Simulation summary

| formula | space group | method | result |
|---|---|---|---|
| YRhGe3 | P2/m | r²SCAN | ε_2^inter(3 eV) 15; ε_2^inter(5 eV) 9.9 |
| HfTaTe₄ | C2/m, monoclinic | r2SCAN+rVV10 | ε_2^inter(0.5 eV) 16; ε_2^inter(0.75 eV) 18; ε_2^inter(1 eV) 16; ε_2^inter(1.25 eV) 14; ε_2^inter(1.5 eV) 8.6; ε_2^inter(2 eV) 6.1 |
| Y₃GeS₂ | P3̄m1, trigonal | r²SCAN | ε_2^inter(0.5 eV) 11; ε_2^inter(0.75 eV) 11; ε_2^inter(1 eV) 9.4; ε_2^inter(1.25 eV) 7.6; ε_2^inter(1.5 eV) 7.4; ε_2^inter(2 eV) 9.4 |
| Sr3Mg2In4 | C2/m | r²SCAN | ε_2^inter(3 eV) 10; ε_2^inter(5 eV) 3.7 |
| TaRu₄Ga₃ | I4/mmm, tetragonal | r²SCAN | ε_2^inter(0.5 eV) 14; ε_2^inter(0.75 eV) 12; ε_2^inter(1 eV) 12; ε_2^inter(1.25 eV) 10; ε_2^inter(1.5 eV) 13; ε_2^inter(2 eV) 17 |
| Au3InSb | Cmcm | r²SCAN | ε_2^inter(3 eV) 10; ε_2^inter(5 eV) 5.1 |
| Y₃Ir₈Cu | R3m, rhombohedral | r²SCAN | ε_2^inter(3 eV) 13; ε_2^inter(5 eV) 7.3 |
| ScNi₃Al₉ | R32, rhombohedral | r²SCAN | ε_2^inter(0.5 eV) 27; ε_2^inter(0.75 eV) 17; ε_2^inter(1 eV) 19; ε_2^inter(1.25 eV) 22; ε_2^inter(1.5 eV) 24; ε_2^inter(2 eV) 23 |
| YFe₆Si₆ | P6/mmm, hexagonal | r²SCAN | ε_2^inter(3 eV) 13; ε_2^inter(5 eV) 15 |
| MgMn₄P₂ | Cmmm, orthorhombic | r²SCAN | ε_2^inter(3 eV) 15; ε_2^inter(5 eV) 9.6 |
| RhCu₅Au₆ | Immm, orthorhombic | r²SCAN | ε_2^inter(3 eV) 8.8; ε_2^inter(5 eV) 5.3 |
| Ni₃Cu₂Zn₂ | C2/m, monoclinic | r²SCAN | ε_2^inter(3 eV) 10; ε_2^inter(5 eV) 8.6 |
| Ca₂MgPt₄Ge₃ | P4̄m2, tetragonal | r²SCAN | ε_2^inter(3 eV) 7.4; ε_2^inter(5 eV) 6.2 |
| PrMg₃ | Fm3̄m, cubic | r²SCAN | ε_2^inter(0.5 eV) 1.8; ε_2^inter(0.75 eV) 12; ε_2^inter(1 eV) 24; ε_2^inter(1.25 eV) 31; ε_2^inter(1.5 eV) 25; ε_2^inter(2 eV) 18 |
| Ca₄AuIn | P2₁/m, monoclinic | r²SCAN | ε_2^inter(3 eV) 4.0; ε_2^inter(5 eV) 4.4 |
| CsCl-type LiHg | Pm-3m | r²SCAN | ε_2^inter(3 eV) 5.1; ε_2^inter(5 eV) 1.1 |
| Ru₅Al₄Ge | P4/mmm, tetragonal | r²SCAN | ε_2^inter(0.5 eV) 18; ε_2^inter(0.75 eV) 5.5; ε_2^inter(1 eV) 2.8; ε_2^inter(1.25 eV) 1.9; ε_2^inter(1.5 eV) 1.4; ε_2^inter(2 eV) 3.7 |
| ScW₆Mo₅ | Immm, orthorhombic | r²SCAN | ε_2^inter(0.5 eV) 94; ε_2^inter(0.75 eV) 49; ε_2^inter(1 eV) 42; ε_2^inter(1.25 eV) 37; ε_2^inter(1.5 eV) 33; ε_2^inter(2 eV) 26 |
| La8RuGa2 | C2/m | r²SCAN | ε_2^inter(0.5 eV) 75; ε_2^inter(0.75 eV) 53; ε_2^inter(1 eV) 45; ε_2^inter(1.25 eV) 38; ε_2^inter(1.5 eV) 34; ε_2^inter(2 eV) 26 |
| hP16-WB₃ | P6₃/mmc, hexagonal | r²SCAN | ε_2^inter(0.5 eV) 12; ε_2^inter(0.75 eV) 5.9; ε_2^inter(1 eV) 16; ε_2^inter(1.25 eV) 20; ε_2^inter(1.5 eV) 24; ε_2^inter(2 eV) 19 |
| MnNi₇ | Fm3̄m, cubic | r²SCAN | ε_2^inter(3 eV) 14; ε_2^inter(5 eV) 4.8 |
| NbFeRuSn | F-43m | r²SCAN | ε_2^inter(0.5 eV) 55; ε_2^inter(0.75 eV) 31; ε_2^inter(1 eV) 21; ε_2^inter(1.25 eV) 28; ε_2^inter(1.5 eV) 24; ε_2^inter(2 eV) 24 |
| Heusler YPd₂Bi | - | r²SCAN | ε_2^inter(3 eV) 7.4; ε_2^inter(5 eV) 11 |
| Ag₃HfTe₄ | P4̄3m, cubic | r2SCAN+rVV10 | ε_2^inter(3 eV) 7.9; ε_2^inter(5 eV) 4.5 |
| CaMgAuGa | Amm2, orthorhombic | r²SCAN | ε_2^inter(3 eV) 11; ε_2^inter(5 eV) 3.3 |
| SmPdCd | P6̄2m, hexagonal | r²SCAN | ε_2^inter(3 eV) 11; ε_2^inter(5 eV) 6.0 |
| ScAu6Si2 | P4/mmm | r²SCAN | ε_2^inter(3 eV) 14; ε_2^inter(5 eV) 5.7 |
| FePd₃ | I4/mmm, tetragonal | r²SCAN | ε_2^inter(3 eV) 13; ε_2^inter(5 eV) 5.2 |
| BaAgIn₃ | Cmcm, orthorhombic | r²SCAN | ε_2^inter(0.5 eV) 52; ε_2^inter(0.75 eV) 40; ε_2^inter(1 eV) 27; ε_2^inter(1.25 eV) 22; ε_2^inter(1.5 eV) 21; ε_2^inter(2 eV) 14 |
| LiHg₂I | Cmcm, orthorhombic | r2SCAN+rVV10 | ε_2^inter(0.5 eV) 3.0; ε_2^inter(0.75 eV) 4.6; ε_2^inter(1 eV) 5.6; ε_2^inter(1.25 eV) 5.0; ε_2^inter(1.5 eV) 16; ε_2^inter(2 eV) 14 |
| Hf₂TiP₂ | P4/mbm, tetragonal | r²SCAN | ε_2^inter(3 eV) 15; ε_2^inter(5 eV) 11 |
| YMnB | P4/nmm, tetragonal | r2SCAN+rVV10 | ε_2^inter(0.5 eV) 26; ε_2^inter(0.75 eV) 26; ε_2^inter(1 eV) 25; ε_2^inter(1.25 eV) 21; ε_2^inter(1.5 eV) 16; ε_2^inter(2 eV) 13 |